Si [Pm-3m] by PBEsol → K0 106 GPa [experimental value: Si (phase not stated): bulk modulus = 97.8 GPa (isothermal, zero pressure)]
SrZnC2O6 [R-3] by MACE-MPA-0 (machine-learned potential) → K0 83 GPa
SrCaLa2CoTe2O12 [R3] by MACE-MPA-0 (machine-learned potential) → K0 109 GPa
NbPt8 [I4/mmm] by PET-OMat-S (machine-learned potential) → K0 247 GPa
Hf3Zr3PtSb2 [P-62m] by PET-MAD-S 1.6 (machine-learned potential) → K0 114 GPa
RhAl3 [P63/mmc] by r2SCAN → K0 149 GPa
Hg3Bi3Te5Se [Cm] by PET-OMAD-S (machine-learned potential) (remark: doubtful: the cells may differ in a second way, such as a distortion that only some of them made, so their differences needn't come from the stated change) → K0 45 GPa
HfZrS2Se2 [P2/m] by rev-vdW-DF2 → K0 36 GPa